Q: What does DFT (r2SCAN) give for an O atom (bonded to 4 Zn; 3.76 Å from the defect) at interstitial H (charge +1; as a hydroxyl; nearest metals Zn at 2.4 Å, In at 2.7 Å, In at 2.9 Å, Zn at 2.9 Å and In at 2.9 Å) in amorphous-phase InGaZnO₄ (remark: not checked against measurements; a learned potential made the glass; includes a lasting rearrangement of the glass; without the cell's charged background, about 0.2 eV higher per unit of positive charge; with the core hole its sign may differ)?
A: The initial-state O 1s binding-energy shift (relative to its element's mean in the defect-free film) is -0.27 eV and the initial-state O 1s binding-energy shift (relative to the same atom without the defect) is -0.27 eV.